Relaxed structures from a DFT study of Co at the Σ3 (112)[1-10] symmetric tilt grain boundary in fcc Ir

They can include metastable forms and reference structures, such as a clean host or a free molecule. Learned potentials proposed many of the starting structures, and made any amorphous part.

A slab (1 Co and 127 Ir atoms, net moment 2.5 μB), relaxed in r2SCAN with the first 16 atoms held:
128
Lattice="5.4376 6.6597 0 -5.4376 6.6597 0 0 0 37.24" pbc="T T F"
Ir -2.042 2.775 17.245
Ir 0.677 2.776 17.245
Ir -2.042 9.435 17.245
Ir 0.677 9.435 17.245
Ir -3.402 4.942 18.081
Ir -0.683 4.942 18.081
Ir 2.036 4.942 18.081
Ir -0.683 11.602 18.081
Ir -0.683 1.612 19.157
Ir -3.402 8.273 19.157
Ir -0.683 8.272 19.157
Ir 2.036 8.272 19.157
Ir -4.761 6.105 19.993
Ir -2.042 6.105 19.993
Ir 0.677 6.106 19.993
Ir 3.396 6.105 19.993
Ir -2.045 5.099 6.496
Ir 0.674 5.099 6.495
Ir 3.393 5.099 6.495
Ir 0.674 11.759 6.495
Ir -3.404 7.229 7.211
Ir -0.685 7.229 7.211
Ir 2.033 7.229 7.211
Ir 4.752 7.229 7.211
Ir -2.045 2.769 7.837
Ir 0.674 2.769 7.836
Ir -2.045 9.429 7.837
Ir 0.674 9.429 7.836
Ir -3.405 4.985 8.716
Ir -0.686 4.985 8.716
Ir 2.032 4.985 8.716
Ir -0.686 11.645 8.716
Ir -4.764 7.243 9.529
Ir -2.045 7.243 9.529
Ir 0.674 7.243 9.529
Ir 3.392 7.243 9.529
Ir -0.685 2.787 10.232
Ir 2.033 2.787 10.232
Ir -0.685 9.447 10.232
Ir 2.033 9.447 10.232
Ir -2.044 4.993 11.042
Ir 0.675 4.992 11.042
Ir 3.394 4.992 11.042
Ir 0.675 11.652 11.042
Ir -3.403 7.212 11.854
Ir -0.684 7.212 11.854
Ir 2.035 7.212 11.854
Ir 4.753 7.212 11.854
Ir -2.043 2.788 12.585
Ir 0.676 2.788 12.585
Ir -2.043 9.448 12.585
Ir 0.676 9.448 12.585
Ir -3.404 5.007 13.409
Ir -0.685 5.007 13.409
Ir 2.034 5.007 13.409
Ir -0.685 11.666 13.409
Ir -4.761 7.216 14.216
Ir -2.042 7.215 14.217
Ir 0.677 7.216 14.216
Ir 3.395 7.215 14.217
Ir -0.683 2.772 14.918
Ir 2.035 2.772 14.918
Ir -0.683 9.431 14.918
Ir 2.035 9.431 14.918
Ir -2.042 5.003 15.783
Ir 0.677 5.004 15.782
Ir 3.396 5.003 15.782
Ir 0.677 11.663 15.782
Ir -3.402 7.197 16.609
Ir -0.683 7.197 16.609
Ir 2.036 7.196 16.61
Ir 4.755 7.196 16.61
Ir -0.681 3.868 20.639
Ir 2.037 3.867 20.626
Ir -0.684 10.526 20.625
Ir 2.034 10.527 20.639
Ir 0.677 1.672 21.455
Ir -2.042 8.336 21.457
Ir 0.677 8.332 21.455
Ir 3.396 8.332 21.459
Ir -3.404 6.103 22.319
Ir -0.682 6.103 22.318
Ir 2.036 6.1 22.321
Ir 4.754 6.1 22.321
Ir -2.043 3.89 23.024
Ir 0.674 3.886 23.017
Ir -2.042 10.545 23.027
Ir 0.678 10.545 23.018
Ir -0.684 1.676 23.83
Ir -3.401 8.339 23.826
Ir -0.688 8.339 23.826
Ir 2.033 8.336 23.83
Ir -2.043 6.117 24.649
Ir -4.763 6.119 24.655
Ir 0.677 6.119 24.655
Ir 3.394 6.105 24.663
Ir -0.684 3.884 25.382
Ir 2.035 3.879 25.393
Ir -0.685 10.538 25.392
Ir 2.034 10.544 25.382
Ir 0.683 1.673 26.19
Ir -2.044 8.342 26.196
Ir 0.668 8.332 26.19
Ir 3.394 8.319 26.192
Ir -3.404 6.122 26.997
Ir -0.684 6.123 26.997
Ir 2.044 6.102 27.007
Ir 4.742 6.101 27.007
Ir -2.044 3.914 27.701
Ir 0.68 3.919 27.709
Co -2.045 10.566 27.695
Ir 0.668 10.579 27.709
Ir -0.686 1.655 28.515
Ir -3.4 8.335 28.501
Ir -0.692 8.335 28.502
Ir 2.032 8.315 28.515
Ir -4.765 6.101 29.379
Ir -2.043 6.099 29.382
Ir 0.679 6.101 29.379
Ir 3.394 6.083 29.39
Ir -0.689 3.899 30.018
Ir 2.06 3.909 29.978
Ir -0.711 10.568 29.979
Ir 2.037 10.559 30.018
Ir 0.687 1.778 30.726
Ir -2.044 8.432 30.719
Ir 0.663 8.437 30.727
Ir 3.394 8.437 30.726

A slab (1 Co and 127 Ir atoms, net moment 2.7 μB), relaxed in r2SCAN with the first 16 atoms held:
128
Lattice="5.4376 6.6597 0 -5.4376 6.6597 0 0 0 37.24" pbc="T T F"
Ir -2.042 2.775 17.245
Ir 0.677 2.776 17.245
Ir -2.042 9.435 17.245
Ir 0.677 9.435 17.245
Ir -3.402 4.942 18.081
Ir -0.683 4.942 18.081
Ir 2.036 4.942 18.081
Ir -0.683 11.602 18.081
Ir -0.683 1.612 19.157
Ir -3.402 8.273 19.157
Ir -0.683 8.272 19.157
Ir 2.036 8.272 19.157
Ir -4.761 6.105 19.993
Ir -2.042 6.105 19.993
Ir 0.677 6.106 19.993
Ir 3.396 6.105 19.993
Ir -2.045 5.099 6.496
Ir 0.674 5.099 6.496
Ir 3.393 5.1 6.496
Ir 0.674 11.759 6.496
Ir -3.404 7.23 7.212
Ir -0.685 7.23 7.212
Ir 2.033 7.23 7.212
Ir 4.752 7.23 7.212
Ir -2.045 2.769 7.837
Ir 0.674 2.77 7.837
Ir -2.045 9.429 7.837
Ir 0.674 9.429 7.837
Ir -3.405 4.986 8.717
Ir -0.686 4.986 8.716
Ir 2.033 4.986 8.717
Ir -0.686 11.645 8.717
Ir -4.764 7.243 9.529
Ir -2.045 7.243 9.529
Ir 0.674 7.243 9.529
Ir 3.392 7.243 9.529
Ir -0.685 2.788 10.233
Ir 2.033 2.788 10.233
Ir -0.685 9.447 10.233
Ir 2.034 9.447 10.233
Ir -2.044 4.993 11.043
Ir 0.675 4.993 11.042
Ir 3.394 4.993 11.042
Ir 0.675 11.653 11.042
Ir -3.403 7.212 11.855
Ir -0.684 7.212 11.855
Ir 2.034 7.212 11.855
Ir 4.753 7.212 11.855
Ir -2.043 2.789 12.586
Ir 0.676 2.789 12.586
Ir -2.043 9.448 12.586
Ir 0.676 9.448 12.586
Ir -3.404 5.007 13.41
Ir -0.685 5.007 13.41
Ir 2.034 5.007 13.41
Ir -0.685 11.667 13.409
Ir -4.761 7.216 14.217
Ir -2.042 7.216 14.217
Ir 0.676 7.216 14.217
Ir 3.395 7.216 14.217
Ir -0.683 2.772 14.918
Ir 2.035 2.772 14.918
Ir -0.683 9.432 14.918
Ir 2.036 9.432 14.918
Ir -2.042 5.004 15.782
Ir 0.677 5.005 15.782
Ir 3.396 5.004 15.782
Ir 0.677 11.664 15.782
Ir -3.402 7.197 16.61
Ir -0.683 7.197 16.61
Ir 2.036 7.197 16.61
Ir 4.755 7.197 16.609
Ir -0.683 3.868 20.626
Ir 2.036 3.868 20.626
Ir -0.683 10.526 20.624
Ir 2.036 10.527 20.626
Ir 0.681 1.674 21.46
Ir -2.042 8.333 21.453
Ir 0.677 8.333 21.453
Ir 3.393 8.333 21.46
Ir -3.402 6.102 22.319
Ir -0.684 6.104 22.322
Ir 2.034 6.102 22.319
Ir 4.754 6.104 22.321
Ir -2.042 3.888 23.017
Ir 0.676 3.888 23.017
Ir -2.042 10.546 23.02
Ir 0.676 10.546 23.02
Ir -0.685 1.684 23.827
Ir -3.402 8.338 23.825
Ir -0.685 8.338 23.829
Ir 2.032 8.338 23.825
Ir -4.76 6.119 24.653
Ir -2.039 6.123 24.654
Ir 0.672 6.123 24.655
Ir 3.392 6.119 24.652
Ir -0.684 3.88 25.38
Ir 2.034 3.885 25.38
Ir -0.684 10.536 25.388
Ir 2.035 10.544 25.38
Ir 0.673 1.664 26.19
Ir -2.044 8.324 26.202
Ir 0.675 8.324 26.201
Ir 3.396 8.324 26.19
Ir -3.393 6.126 27.002
Ir -0.685 6.137 27.023
Ir 2.024 6.126 27.002
Ir 4.752 6.114 27.004
Ir -2.043 3.917 27.698
Ir 0.672 3.917 27.699
Ir -2.039 10.559 27.707
Ir 0.668 10.559 27.707
Ir -0.685 1.657 28.52
Ir -3.397 8.322 28.51
Co -0.684 8.334 28.495
Ir 2.025 8.323 28.511
Ir -4.762 6.098 29.396
Ir -2.04 6.118 29.386
Ir 0.672 6.117 29.386
Ir 3.392 6.099 29.396
Ir -0.685 3.908 30.013
Ir 2.04 3.901 30.011
Ir -0.685 10.537 30
Ir 2.028 10.562 30.011
Ir 0.679 1.77 30.729
Ir -2.02 8.412 30.682
Ir 0.651 8.413 30.683
Ir 3.389 8.429 30.729

A slab (1 Co and 128 Ir atoms, net moment 2.8 μB), relaxed in r2SCAN with the first 16 atoms held:
129
Lattice="5.4376 6.6597 0 -5.4376 6.6597 0 0 0 37.24" pbc="T T F"
Ir -2.042 2.775 17.245
Ir 0.677 2.776 17.245
Ir -2.042 9.435 17.245
Ir 0.677 9.435 17.245
Ir -3.402 4.942 18.081
Ir -0.683 4.942 18.081
Ir 2.036 4.942 18.081
Ir -0.683 11.602 18.081
Ir -0.683 1.612 19.157
Ir -3.402 8.273 19.157
Ir -0.683 8.272 19.157
Ir 2.036 8.272 19.157
Ir -4.761 6.105 19.993
Ir -2.042 6.105 19.993
Ir 0.677 6.106 19.993
Ir 3.396 6.105 19.993
Co 2.033 2.977 5.813
Ir -2.051 5.099 6.49
Ir 0.675 5.06 6.474
Ir 3.391 5.06 6.474
Ir 0.68 11.759 6.491
Ir -3.403 7.251 7.139
Ir -0.673 7.211 7.194
Ir 2.033 7.217 7.197
Ir 4.739 7.21 7.194
Ir -2.058 2.763 7.842
Ir 0.687 9.422 7.842
Ir 0.633 2.769 7.86
Ir -2.004 9.43 7.86
Ir -3.405 4.981 8.72
Ir -0.695 4.988 8.715
Ir 2.032 4.994 8.73
Ir -0.678 11.648 8.716
Ir -4.76 7.244 9.507
Ir -2.05 7.244 9.507
Ir 0.671 7.235 9.518
Ir 3.393 7.235 9.518
Ir -0.688 2.786 10.229
Ir 2.033 2.783 10.243
Ir -0.683 9.446 10.229
Ir 2.034 9.435 10.245
Ir -2.046 4.988 11.047
Ir 0.674 4.991 11.042
Ir 3.394 4.991 11.042
Ir 0.677 11.649 11.046
Ir -3.404 7.21 11.845
Ir -0.686 7.21 11.848
Ir 2.034 7.212 11.849
Ir 4.754 7.21 11.848
Ir -2.048 2.784 12.595
Ir 0.671 2.787 12.586
Ir -2.039 9.447 12.586
Ir 0.68 9.444 12.595
Ir -3.404 5.006 13.405
Ir -0.685 5.004 13.408
Ir 2.034 5.005 13.407
Ir -0.685 11.664 13.408
Ir -4.761 7.214 14.212
Ir -2.043 7.214 14.212
Ir 0.674 7.214 14.211
Ir 3.397 7.214 14.211
Ir -0.682 2.771 14.918
Ir 2.035 2.77 14.918
Ir -0.685 9.43 14.918
Ir 2.035 9.43 14.925
Ir -2.042 5.003 15.783
Ir 0.677 5.003 15.78
Ir 3.396 5.003 15.78
Ir 0.678 11.663 15.783
Ir -3.402 7.197 16.607
Ir -0.683 7.196 16.605
Ir 2.036 7.197 16.608
Ir 4.755 7.196 16.605
Ir -0.683 3.867 20.628
Ir 2.036 3.867 20.629
Ir -0.683 10.527 20.629
Ir 2.036 10.527 20.628
Ir 0.677 1.673 21.456
Ir -2.042 8.333 21.456
Ir 0.677 8.333 21.456
Ir 3.396 8.333 21.456
Ir -3.402 6.101 22.32
Ir -0.683 6.102 22.32
Ir 2.035 6.101 22.32
Ir 4.754 6.101 22.32
Ir -2.043 3.885 23.021
Ir 0.676 3.886 23.021
Ir -2.042 10.545 23.021
Ir 0.676 10.545 23.021
Ir -0.685 1.677 23.828
Ir -3.404 8.337 23.828
Ir -0.685 8.337 23.829
Ir 2.034 8.337 23.829
Ir -4.762 6.118 24.653
Ir -2.043 6.118 24.653
Ir 0.676 6.118 24.653
Ir 3.395 6.118 24.653
Ir -0.684 3.882 25.384
Ir 2.034 3.882 25.384
Ir -0.684 10.541 25.384
Ir 2.034 10.542 25.384
Ir 0.675 1.663 26.196
Ir -2.044 8.322 26.196
Ir 0.675 8.322 26.196
Ir 3.394 8.322 26.196
Ir -3.404 6.117 27.006
Ir -0.685 6.117 27.006
Ir 2.034 6.117 27.006
Ir 4.752 6.117 27.006
Ir -2.045 3.913 27.709
Ir 0.674 3.913 27.709
Ir -2.045 10.572 27.709
Ir 0.674 10.572 27.709
Ir -0.686 1.655 28.522
Ir -3.405 8.315 28.522
Ir -0.686 8.315 28.522
Ir 2.033 8.315 28.522
Ir -4.763 6.099 29.401
Ir -2.045 6.099 29.401
Ir 0.674 6.099 29.401
Ir 3.393 6.099 29.401
Ir -0.685 3.899 30.027
Ir 2.034 3.9 30.027
Ir -0.685 10.559 30.027
Ir 2.033 10.559 30.027
Ir 0.674 1.769 30.742
Ir -2.045 8.429 30.742
Ir 0.674 8.429 30.742
Ir 3.393 8.429 30.742

A slab (1 Co and 128 Ir atoms, net moment 2.8 μB), relaxed in r2SCAN with the first 16 atoms held:
129
Lattice="5.4376 6.6597 0 -5.4376 6.6597 0 0 0 37.24" pbc="T T F"
Ir -2.042 2.775 17.245
Ir 0.677 2.776 17.245
Ir -2.042 9.435 17.245
Ir 0.677 9.435 17.245
Ir -3.402 4.942 18.081
Ir -0.683 4.942 18.081
Ir 2.036 4.942 18.081
Ir -0.683 11.602 18.081
Ir -0.683 1.612 19.157
Ir -3.402 8.273 19.157
Ir -0.683 8.272 19.157
Ir 2.036 8.272 19.157
Ir -4.761 6.105 19.993
Ir -2.042 6.105 19.993
Ir 0.677 6.106 19.993
Ir 3.396 6.105 19.993
Ir -2.045 5.099 6.495
Ir 0.674 5.099 6.495
Ir 3.393 5.099 6.495
Ir 0.674 11.759 6.495
Ir -3.404 7.229 7.211
Ir -0.685 7.229 7.211
Ir 2.034 7.229 7.211
Ir 4.752 7.229 7.211
Ir -2.045 2.769 7.836
Ir 0.674 2.769 7.837
Ir -2.045 9.429 7.837
Ir 0.674 9.428 7.837
Ir -3.405 4.985 8.716
Ir -0.686 4.985 8.716
Ir 2.033 4.985 8.716
Ir -0.686 11.645 8.716
Ir -4.764 7.243 9.529
Ir -2.045 7.243 9.529
Ir 0.674 7.242 9.529
Ir 3.392 7.242 9.529
Ir -0.685 2.787 10.232
Ir 2.034 2.787 10.233
Ir -0.685 9.447 10.232
Ir 2.034 9.447 10.232
Ir -2.044 4.992 11.042
Ir 0.675 4.992 11.042
Ir 3.394 4.992 11.042
Ir 0.675 11.652 11.042
Ir -3.403 7.212 11.854
Ir -0.684 7.212 11.854
Ir 2.035 7.212 11.854
Ir 4.753 7.212 11.854
Ir -2.043 2.788 12.585
Ir 0.676 2.788 12.585
Ir -2.043 9.448 12.585
Ir 0.676 9.448 12.585
Ir -3.404 5.007 13.409
Ir -0.685 5.007 13.41
Ir 2.034 5.007 13.41
Ir -0.685 11.667 13.41
Ir -4.761 7.215 14.217
Ir -2.042 7.215 14.217
Ir 0.676 7.215 14.216
Ir 3.395 7.215 14.217
Ir -0.683 2.772 14.918
Ir 2.035 2.772 14.918
Ir -0.683 9.431 14.918
Ir 2.035 9.431 14.918
Ir -2.042 5.003 15.782
Ir 0.677 5.003 15.782
Ir 3.396 5.003 15.782
Ir 0.677 11.663 15.782
Ir -3.402 7.197 16.61
Ir -0.683 7.197 16.61
Ir 2.036 7.197 16.609
Ir 4.755 7.197 16.609
Ir -0.683 3.867 20.632
Ir 2.036 3.867 20.631
Ir -0.683 10.526 20.633
Ir 2.036 10.527 20.63
Ir 0.678 1.674 21.455
Ir -2.042 8.334 21.455
Ir 0.677 8.333 21.457
Ir 3.396 8.333 21.457
Ir -3.402 6.101 22.313
Ir -0.682 6.101 22.319
Ir 2.036 6.1 22.32
Ir 4.753 6.101 22.319
Ir -2.04 3.885 23.027
Ir 0.677 3.885 23.026
Ir -2.043 10.544 23.027
Ir 0.674 10.545 23.027
Ir -0.685 1.675 23.83
Ir -3.404 8.337 23.833
Ir -0.685 8.334 23.83
Ir 2.034 8.336 23.831
Ir -4.757 6.115 24.643
Ir -2.048 6.115 24.643
Ir 0.672 6.117 24.652
Ir 3.399 6.117 24.652
Ir -0.683 3.881 25.39
Ir 2.034 3.881 25.393
Ir -0.686 10.541 25.389
Ir 2.034 10.543 25.388
Ir 0.677 1.66 26.192
Ir -2.046 8.319 26.191
Ir 0.675 8.322 26.195
Ir 3.394 8.322 26.196
Ir -3.404 6.106 26.993
Ir -0.687 6.117 27.009
Ir 2.034 6.114 26.995
Ir 4.755 6.117 27.008
Ir -2.044 3.906 27.72
Ir 0.678 3.915 27.731
Ir -2.05 10.574 27.731
Ir 0.672 10.565 27.72
Ir -0.678 1.659 28.522
Ir -3.405 8.312 28.518
Ir -0.695 8.318 28.522
Ir 2.032 8.324 28.508
Ir -4.751 6.093 29.395
Ir -2.058 6.094 29.396
Ir 0.632 6.1 29.379
Ir 3.435 6.1 29.378
Ir -0.699 3.881 30.044
Ir -0.673 10.542 30.043
Ir 2.034 10.547 30.04
Ir 2.035 3.923 30.099
Ir 0.68 1.771 30.747
Ir -2.051 8.43 30.748
Ir 0.676 8.391 30.764
Ir 3.391 8.391 30.764
Co 2.033 6.307 31.424
